First-principles data

Crystal, Case, Method, Remark, Diffusion barrier of the Cu_RuV_Ru pair along [2-1-10] [eV], Diffusion barrier of the Cu_RuV_Ru pair along [01-10] [eV], Cu interstitial(cy) migration barrier along [2-1-10] [eV], Cu interstitial(cy) migration barrier along [01-10] [eV]
Cu diffusion along the coincidence interface of Ru(0001) with Al-terminated α-Al2O3(0001), "surface cell ratio 3:1, misorientation 30°, ε1 = -1.6% and ε2 = -1.6% in Al2O3", RPBE, the same calculation in r2SCAN missed its lab check; an idealized interface; the cell's two interfaces act on each other across the thin layer, 2.10, 2.10, 1.16, 1.16